Computed values

compound	space group	functional	bulk modulus [GPa]
Sc₂YB₆	P6/mmm, hexagonal	DFT-r2SCAN	184